First-principles data

[GLLB-SC] MoWO6 (space group Amm2, no. 38), under an applied pressure of 4.5 GPa (remark: doubtful): harmonic mean of the directional hole effective masses = 1.970 m_e
[mBJ] Ga3InO6 (space group R3, no. 146), using the Al3InO6 cell parameters (remark: doubtful): harmonic mean of the directional hole effective masses = 1.811 m_e
[r2SCAN+rVV10] SnCdO2 (space group P4mm, no. 99), under an applied pressure of 1 GPa: harmonic mean of the directional hole effective masses = 0.697 m_e
[rVV10] Al2B2N3As (space group Pmm2, no. 25), under an applied pressure of 4 GPa (remark: doubtful): harmonic mean of the directional hole effective masses = 1.128 m_e